Computed values

Compound, Space group, Case, expt., Theory, Remark, Result
two-atom system of uncharged Mn and Pb in free space, -, lowest-energy electronic state found, -, scalar-relativistic r2SCAN, -, splitting between the two lowest-energy electron configurations found (R = 2 Å) 0.88 eV; splitting between the two lowest-energy electron configurations found (R = 2.2 Å) 0.73 eV; splitting between the two lowest-energy electron configurations found (R = 2.4 Å) 0.59 eV
Pd5Al, Pnma, -, -, RPBE//rev-vdW-DF2, counts from a falsely ferromagnetic state of an element, "ΔHf(298 K), harmonic approximation -0.450 eV/atom"
low quartz (SiO₂), -, "Mg substitutional on Si, charge -2, C2 symmetry, atom: the defect's Mg, with 4 O as neighbours", -, RPBE at r2SCAN's lattice, -, Einstein wavenumber ν̃_E in the stiffest direction with the remaining atoms held fixed 452 cm^-1
wurtzite BeO, -, "vanadium substitutional on Be, each chemical potential set to the energy per atom of the pure element", -, r2SCAN with HSE06 band edges, not checked against measurements, formation energy ΔEf with the Fermi level at the center of the bandgap 4.14 eV; favoured charge state with the Fermi energy at the middle of the band gap 1 e
"the aqueous conversion of [Y(OH)3(H2O)4] (capped octahedral, singlet) to [Y(OH)3(H2O)5] (square antiprismatic, singlet)", -, balanced by liquid water, -, ωB97M-V/SMD//B3LYP-D4 with 12 explicit outer waters and a learned potential's vibrations, not checked against measurements; unsure by about 10 kJ/mol, standard Gibbs free energy change at 25 °C 22.0 kJ/mol
SiGe (F-43m) with Bi on 1.56% of the Ge sites (3.7×10²⁰ cm⁻³), -, "ordered alloy, periodic array of neutral dopants, at the undoped r2SCAN lattice, no spin-orbit coupling", -, TASK on r2SCAN geometries, not checked against measurements, "rms electron–defect scattering matrix element of the dopant multiplied by supercell volume Ω, for q = 0.57 Å⁻¹ at 0.04 eV from the conduction band edge 48 eV Å³"
"TiN(111), with a full layer of O in the places of the next N, and H on one O in three", -, "O atom (bonded to 3 Ti of the surface) of reacted O3 (split into O (on Ti) and O2 (on Ti)), coverage 1.08 per nm²", -, r2SCAN ΔSCF on r2SCAN+rVV10 geometries, not checked against measurements; an idealized termination; other products may be lower, "O 1s core-level shift vs. O-bonded O in gaseous O₃ (adsorbate-free surface work function added to the binding energy) -7.61 eV; O 1s XPS shift, initial-state part (ref. O bonded to O in O₃ gas, Φ of adsorbate-free surface added) -3.55 eV; final-state part of ΔBE(O 1s) vs. O bonded to O in O₃(g) (work function Φ of the adsorbate-free surface added) -4.06 eV"
gas-phase dissociation LaCl2(SMe) → LaCl2 + SMe, -, -, -, ωB97M-V//ωB97X-D3(BJ), not checked against measurements, bond dissociation energy at 0 K 3.79 eV
the gas-phase reaction GeH(NMe2)3 → Ge(NMe2)3 + H, -, -, -, a collision-limit estimate on ωB97M-V//PBE0-D3(BJ), not checked against measurements, log10 of the upper limit to the high-pressure-limit rate constant (s⁻¹) at 200 °C -20.3; log10 of the upper limit to the high-pressure-limit rate constant (s⁻¹) at 300 °C -13.8; log10 of the upper limit to the high-pressure-limit rate constant (s⁻¹) at 400 °C -9.2
Mo, Im-3m, "(901) surface, unreconstructed, vicinal to (100)", Mo (Im-3m): work function = 4.3 eV (clean surface), LDA on rescaled PBEsol geometries, not checked against measurements, E_vac − EF 4.19 eV
ZnO (P63mc) at a doping level of 1.2×10²¹ cm⁻³ (2.78% substitution of Zn by Ti), -, "neutral dopants on a regular lattice, r2SCAN cell of the dopant-free crystal, SOC off", -, LAK on r2SCAN geometries, not checked against measurements, mean energy of the third-lowest Ti d level in the conduction band (above the valence band edge) 4.13 eV; bottom of the third-lowest Ti d level in the conduction band (above the valence band edge) 3.71 eV; top of the third-lowest Ti d level in the conduction band (above the valence band edge) 4.45 eV; filling of the third-lowest Ti d level in the conduction band 0.0 %; share on Ti of the third-lowest Ti d level in the conduction band 59 %
amorphous phase of InGaZnO₄ (270 K/ps quench), -, "In atom (bonded to 6 O; to 5 O without the defect; 3.96 Å from the defect) at interstitial H (charge +1; as a hydroxyl; nearest metals Ga at 2.4 Å, Zn at 2.6 Å, Ga at 2.6 Å, In at 2.7 Å and In at 2.7 Å)", -, r2SCAN, "such values missed their lab check, which had only other elements; a learned potential made the glass", ¹¹⁵In NMR quadrupolar coupling parameter C_Q 256 MHz; EFG asymmetry parameter η 0.65
N₂O on Ru(0001), -, -, -, r2SCAN+rVV10//rev-vdW-DF2, "the same calculation in rev-vdW-DF2 missed its lab check; some starts fell apart, so it may be short-lived", "adsorption energy (negative values indicate binding) -1.47 eV; ΔE_form with NH₃, H₂O and H₂ gases as the energy reference 3.42 eV"
restructured surface of fluorine-containing amorphous Al₂O₃ following uptake of 1.8 HF per nm², -, surface unit cell of 1.11 nm², -, r2SCAN+rVV10, "a rebuilt layer, which a real surface needn't reach; from a provisional projection; one patch of a glass that a learned potential made", "pre-modification mean ICOHP of intact back-bonds to F and O at surface Al sites that receive 1 added F -5.55 eV; mean ICOHP of the retained back-bonds between surface Al bound to 1 newly introduced F and its F and O neighbours, following modification -5.50 eV"
hexagonal NiPdP, P6̄2m, relaxed using the r2SCAN functional, -, HSE06 + Boltzmann transport with a constant mean free path, not checked against measurements, "transverse orbital magnetoresistance Δρ/ρ at Bλ = 100 T nm (averaged over three axes) 1.3 %; transverse orbital magnetoresistance Δρ/ρ at Bλ = 1000 T nm (averaged over three axes) 35 %; longitudinal orbital magnetoresistance Δρ/ρ at Bℓ = 100 T nm, averaged over three axes 0.69 %; longitudinal orbital magnetoresistance Δρ/ρ at Bℓ = 1000 T nm, averaged over three axes 18 %"
a-Si₃N₄ with 4.3 NH₂/nm² and 4.3 NH/nm², -, "reaction [C5H7O2]* + Mo(CO)6 → [C5H7O2]Mo(CO)5* + CO at a full inhibitor layer of acetylacetone (enol) (bound by Hacac + NH2* → C5H7O2* + NH3; 3.4 per nm²), less one molecule per cell,, 10 Pa gas pressure, 1.16 nm² cell", -, transition-state theory on rev-vdW-DF2//r2SCAN+rVV10, not checked against measurements; an unconfirmed saddle; its edge-sharing tetrahedra may be unusually reactive; one patch of a glass that a learned potential made; the slab has a lower form; with estimated vibrations, "log10 of the site-normalized net reaction rate in s⁻¹ at 150 °C, with competing channels neglected -9.0; log10 of the site-normalized net reaction rate in s⁻¹ at 250 °C, with competing channels neglected -7.3; log10 of the site-normalized net reaction rate in s⁻¹ at 350 °C, with competing channels neglected -6.1"
"gas-phase electron–LuBr₂ collision process yielding the LuBr⁺ fragment ion, a neutral Br atom and 2 free electrons", -, -, -, CCSD(T)//ωB97X-D3(BJ), not checked against measurements, reaction threshold energy from thermochemistry at 0 K 10.81 eV
aqueous cleavage of the Si-P bond of SiH2(OH)-PH2 (a cluster model of phosphorus-doped silicon) by HF, -, "with 3 extra explicit water molecules and 1 M etchant, via an associative route", -, PBE0-D3(BJ)/SMD//B3LYP-D4, this method missed its lab check, ΔGRC relative to isolated reactants (T = 25 °C) 18.9 kJ/mol; Gibbs free energy of the first transition state (Si-F bond formation and 2 H transfers) relative to the separated reactants at 25 °C 54.2 kJ/mol; free energy of the adduct intermediate relative to the isolated reactants at 25 °C 49.8 kJ/mol; G(product complex) − G(separated reactants) at 25 °C -56.2 kJ/mol
the aqueous reaction Si(CH3)3(NHSiH3) + H2O → Si(OH)(CH3)3 + SiH3(NH2), -, "undissociated molecules at 1 mol/L in pure water, no explicit solvent", -, PBE0-D3(BJ)/SMD//B3LYP-D4, checked against only a few measurements, ΔG_rxn at 25 °C -35.5 kJ/mol
the bcc W(110) / about 10 Å of melt-quenched W2N / bcc W(110) junction, -, "the lowest in energy of 3 small samples, listed from the bottom up, close-packed rows parallel", -, r2SCAN, this method missed its lab check; a learned potential made the glass; the film has reacted with the leads, unrelaxed work of separation at the weakest rigid cut 5.65 J/m²; relaxed work of separation at the weakest unrelaxed cut 3.19 J/m²; rigid work of adhesion of the bottom W/W₂N interface 6.51 J/m²; rigid work of separation between the W₂N and the upper W 6.98 J/m²
W(CH3)6 adsorbed on Si-terminated tetragonal WSi2(112), -, -, -, rev-vdW-DF2, this method missed its lab check on binding energies, adsorption free energy in the harmonic approximation at 200 °C and 10 Pa 0.67 eV; adsorption free energy in the harmonic approximation at 300 °C and 10 Pa 0.92 eV; adsorption free energy in the harmonic approximation at 400 °C and 10 Pa 1.17 eV
oxygen vacancy in amorphous indium–gallium–zinc oxide (In:Ga:Zn atomic ratio 1:1:4), -, "N = 156 atoms, sample 5, EF − E_CBM = 0, with respect to ½O₂", -, HSE06, a learned potential made the glass; not checked against measurements; corrected for the glass's own relaxation, "E_f + Em (lowest formation energy, long-range migration barrier), q = +2 3.65 eV"
Al adatom on the Al-terminated D0_22 Al₃Nb(001) surface, -, "unreconstructed surface, lowest-energy termination", -, RPBE, not checked against measurements; this ideal face wouldn't be stable in equilibrium, effective formation energy at 300 °C relative to the stoichiometric bulk crystal -0.01 eV
O on Sb's site in free-standing monolayer antimonene (buckled honeycomb), -, -, -, HSE06, depends on the cell's size; not checked against measurements, "zero-charge defect formation energy, reservoirs O₂ gas and elemental solid Sb -0.27 eV; formation energy when neutral (with Sb from the monolayer itself and the rest from the elements) -0.22 eV"
gaseous SiMe2(nBu), -, name: butyldimethylsilicon, -, r2SCAN-D4//ωB97X-D3(BJ), not checked against measurements, vertical IE 7.08 eV; adiabatic ionization energy (AIE) 5.81 eV; EA_vert 0.14 eV; E(neutral) − E(anion) at the anion's equilibrium geometry 1.32 eV
gas-phase dissociation Se(vinyl)2⁻ → Se(vinyl) + C2H3⁻, -, -, -, ωB97M-V//ωB97X-D3(BJ), not checked against measurements; the ion is at best metastable, ΔE_diss(0 K) 1.56 eV
gas-phase reaction [LiBr]2 → 2 LiBr, -, -, -, a collision-limit estimate on CCSD(T)//PBE0-D3(BJ), not checked against measurements, log10 of the upper limit to the high-pressure-limit rate constant (s⁻¹) at 200 °C -5.8; log10 of the upper limit to the high-pressure-limit rate constant (s⁻¹) at 300 °C -2.0; log10 of the upper limit to the high-pressure-limit rate constant (s⁻¹) at 400 °C 0.7
"one Sb atom on a free-standing h-BN sheet, one layer thick, with a 21.8° grain boundary built from 5-7 dislocation cores with N-N bonds", -, -, -, r2SCAN+rVV10, this method missed its lab check, "binding energy at the most stable site, relative to the free atom (positive = bound) 1.01 eV; energy at the penetration transition state, referenced to the free atom 3.10 eV; energy change on moving one Sb atom from the bulk to its most stable site 1.78 eV; transition-state energy of through-layer migration, bulk antimony as reference 5.90 eV; energy at the most stable site relative to an adatom on the pristine sheet -0.85 eV; saddle-point energy for permeation through the sheet, relative to an adatom on the pristine sheet 3.27 eV"
amorphous In-Ga-Zn oxide (In:Ga:Zn = 5:1:3), -, "In atom (bonded to 6 O at 2.08 to 2.40 Å), defect-free, quenched sample 3", -, HSE06 on r2SCAN geometries, "such values missed their lab check, which had only other elements; a learned potential made the glass", ¹¹⁵In NMR quadrupolar coupling parameter C_Q -286 MHz
polar orthorhombic (Pca21) Hf0.5Zr0.5O2 with Be on 6.25% of the cation sites and compensating vacancies on 3.12% of the O sites, -, "stress-free, one quasi-random Hf15Zr15Be2O62 cell, lowest unconstrained path found for polarization reversal in 32 formula units", -, r2SCAN+rVV10, the saddle is unconfirmed, transition-state volume per cation 33.31 Å3; computed band gap Eg (at the transition state) 3.90 eV
gas-phase dissociation WCl5(NEtMe)⁺ → WCl4(NEtMe)⁺ + Cl, -, -, -, ωB97M-V//ωB97X-D3(BJ), not checked against measurements; the ion is at best metastable, ΔE_diss(0 K) 1.21 eV
oxygen vacancy in amorphous indium–gallium–zinc oxide (In:Ga:Zn atomic ratio 1:3:2), -, 168-atom model no. 1, -, HSE06, a learned potential made the glass; not checked against measurements; the RPA puts such levels lower in energy; corrected for the glass's own relaxation, EC − ε(+2/0) with each charge state at its lowest-energy site -0.12 eV